Q: What does HSE give for N on C's site next to O on C's site in 4H-SiC [P63mc] (4H polytype, charge 0, spin 1/2, on the hexagonal site of C and the quasi-cubic site of C, about Cs symmetry, nucleus: C with 4 Si at 1.89 to 1.91 Å, 3.4 Å from the atom with the most spin) (remark: this charge is never the stable one)?
A: The ¹³C hyperfine tensor eigenvalue with the smallest absolute value is 11.9 MHz, the middle principal component of the carbon-13 HFC tensor (ordered by magnitude) is 11.9 MHz, the ¹³C hyperfine tensor eigenvalue with the largest absolute value is 13.0 MHz and the core spin-polarisation contribution to the ¹³C Fermi contact term is 0.33 MHz.